First-principles data

Within PET-OMAD-S (machine-learned potential), the rubidium platinum chloride Rb2PtCl4 in P4/mmm, No. 123 (on the lattice of Cs2PtCl4) is found to have a lowest optical phonon frequency at Γ (imaginary shown as negative) of 43.12 cm-1.
Within r²SCAN+rVV10, hexagonal GeSb4Te7 in P-3m1, No. 164 is found to have a lowest optical phonon frequency at Γ (imaginary shown as negative) of 11.22 cm-1.
Within DFT (LDA), zinc-blende GaSb in F-43m (-2% biaxial strain in the (001) plane) is found to have a lowest optical phonon frequency at Γ (imaginary shown as negative) of 236.3 cm-1.
Within MACE-MPA-0 (machine-learned potential), the potassium sodium selenide KNaSe in F-43m, No. 216 is found to have a lowest optical phonon frequency at Γ (imaginary shown as negative) of 120.1 cm-1.
the zirconium tin sulfide ZrSn3S8 in R-3m, No. 166 was studied in DFT-PBE, where its lowest optical phonon frequency at Γ (imaginary shown as negative) equals -25.55 cm-1.
GeSb2Se4 in I-4m2, No. 119 was studied in MACE-MPA-0 (machine-learned potential), where its lowest optical phonon frequency at Γ (imaginary shown as negative) equals -105.0 cm-1.
Within WC, perovskite CsCdF3 is found to have a lowest optical phonon frequency at Γ (imaginary shown as negative) of 76.14 cm-1.
Within SevenNet-l3i5 (machine-learned potential), the strontium calcium tantalum oxide SrCaTa2O6 in Imm2, No. 44 is found to have a lowest optical phonon frequency at Γ (imaginary shown as negative) of 39.24 cm-1.
the aluminum sulfide Al2S3 in R-3c, No. 167 (+3% biaxial strain in the (0001) plane, other dimensions held) was studied in DFT-PBE, where its lowest optical phonon frequency at Γ (imaginary shown as negative) equals 155.2 cm-1 and its average ε∞ equals 7.354.
Zn2SSe in P63mc, No. 186 (+3% biaxial strain in the (0001) plane) was studied in DFT-PBE, where its lowest optical phonon frequency at Γ (imaginary shown as negative) equals 44.72 cm-1.
Ga3AlAs4 in Cm was studied in MACE-MPA-0 (machine-learned potential), where its lowest optical phonon frequency at Γ (imaginary shown as negative) equals 63.22 cm-1.
Al4GeO8 in C2/m, No. 12 was studied in SevenNet-l3i5+D3(BJ) (machine-learned potential), where its lowest optical phonon frequency at Γ (imaginary shown as negative) equals 162.3 cm-1.
L12 Pt3Zn (on the lattice of Pt3Ag) was studied in DFT-PBEsol, where its lowest optical phonon frequency at Γ (imaginary shown as negative) equals 98.25 cm-1.
cubic Na3SbSe4 (+1% biaxial strain in the (001) plane) was studied in DFT-PBEsol, where its lowest optical phonon frequency at Γ (imaginary shown as negative) equals 56.69 cm-1.
the tungsten palladium silicide WPdSi in I4mm, No. 107 was studied in PET-OMat-S (machine-learned potential), where its lowest optical phonon frequency at Γ (imaginary shown as negative) equals 95.95 cm-1.
the magnesium cadmium zinc selenide Mg2CdZnSe4 in C2/m, No. 12 was studied in DFT-PBEsol, where its lowest optical phonon frequency at Γ (imaginary shown as negative) equals 51.13 cm-1.